1. cubic Co₃Ga₇ [Im3̄m]: DFT (r2SCAN) formation energy -0.09 eV per atom
2. orthorhombic Ba₂MoO₅ [Pna2₁]: r2SCAN+U magnetic moment 0.00 μB per atom
3. trigonal KSr₂GdSn₁₂O₁₆ [P3]: hybrid DFT (HSE06) computed least direct gap 2.35 eV
4. orthorhombic In₄Sb₃P [Pmm2]: r2SCAN+rVV10 formation energy -0.21 eV per atom
5. Co21Ga2B6 [Fm-3m]: DFT (r2SCAN) energy of the cheapest swap of two unlike atoms 0.02 eV
6. Si5P3H [R3m]: hybrid DFT (HSE06) computed band gap 1.47 eV
7. triclinic SrNi₂Co₂O₈ [P1̄], spin polarization neglected: r2SCAN+U computed least direct gap 1.67 eV
8. hexagonal SrSiC₃ [P6/mmm]: DFT (r2SCAN) volume 14.9 Å³ per atom
9. rhombohedral La₃MgRu₉Rh₆InAs₄₈ [R3̄]: DFT (r2SCAN) magnetic moment 0.00 μB per atom
10. trigonal Ra₅Sb₄Te₃ [P3̄m1]: r2SCAN+rVV10 shear modulus 12 GPa, Young's modulus 32 GPa
11. Na2Zr3As3S2 [I4/mmm]: r2SCAN+rVV10 magnetic moment 0.00 μB per atom
12. orthorhombic Ti₂CoAl₂Si [Cmcm]: DFT (r2SCAN) shear modulus 117 GPa, Young's modulus 277 GPa
13. cubic Ti₂IrBe [Fm3̄m]: DFT (r2SCAN) magnetic moment 0.07 μB per atom
14. triclinic ScMoO₃ [P1̄]: hybrid DFT (HSE06) largest atomic moment 1.45 μB, magnetisation 0.00 T
15. Mg4Rh2Te7 [P63/mmc]: DFT (r2SCAN) computed band gap 0.00 eV
16. Na3VSe4 [P21/c]: hybrid DFT (HSE06) computed band gap 1.84 eV
17. tetragonal NdOsSi [P4/nmm], face: (0 0 1): r2SCAN+rVV10 share of the equilibrium shape on {001} 48 %
18. hexagonal KNbS₂ [P6₃/mmc]: DFT (r2SCAN) formation energy -1.40 eV per atom
19. Pb2Si2O7 [C2], (110) surface: DFT (r2SCAN) (remark: may be polar) surface energy 0.84 J/m²
20. triclinic Ca₃Ta₂O₈ [P1̄]: hybrid DFT (HSE06) formation energy -3.13 eV per atom
21. cubic strontium metagermanate, (211) surface plane: DFT (r2SCAN) ionization energy 6.52 eV
22. CdAl6B10 [P-6m2]: DFT (r2SCAN) volume 9.8 Å³ per atom
23. monoclinic Ba₅(BO₃)₃Br [P2₁]: hybrid DFT (HSE06) computed least direct gap 5.19 eV
24. trigonal Rh₆RuTe₈ [P3̄m1], (101̄0) surface plane: DFT (r2SCAN) adsorption energy of whole H2 in r2SCAN -0.54 eV
25. triclinic Al₃UMo₄O₂₀ [P1̄]: DFT (r2SCAN) computed band gap 0.69 eV
26. monoclinic Hg₂GeTe₂Se₂ [C2]: r2SCAN+rVV10 volume 29.6 Å³ per atom
27. La17ScZn17GeSi18 [Pmm2]: DFT (r2SCAN) shear modulus 61 GPa, Young's modulus 148 GPa
28. 8H-SiC [P63mc]: hybrid DFT (HSE06) computed least direct gap 3.86 eV, density 3.24 g/cm³, energy above competing phases -276 meV/atom; vs observed: SiC (3C, F-43m): smallest direct gap 6.0 eV (298 K); SiC (α (hexagonal), P63mc): density 3.217 g/cm³
29. orthorhombic BaZn₃Al₂ [Cmmm]: DFT (r2SCAN) formation energy -0.22 eV per atom
30. hexagonal NaCaP [P6̄2m]: DFT (r2SCAN) shear modulus 35 GPa, Young's modulus 83 GPa
31. tetragonal Sc₄Ag₃Ga [P4/mmm], (112) surface plane: DFT (r2SCAN) surface energy 1.29 J/m²
32. orthorhombic DyHoErYO₆ [Ibca]: DFT (r2SCAN) volume 14.7 Å³ per atom